Calculated properties

* cubic NaSrAs (F-43m, #216), (110) surface, 7.6 Å slab: rVV10 computed smallest direct gap 0.581 eV
* monoclinic ScBi2SbTe6 (Pm, #6): HSE06+D3 computed smallest direct gap 1.177 eV
* Mg2ZnO3 (Cmmm): r²SCAN+rVV10 computed smallest direct gap 4.191 eV
* tetragonal ordered In0.25Ga0.25Al0.5P (I-42m, #121), (100) surface, 11.1 Å slab: HSE12 computed smallest direct gap 2.234 eV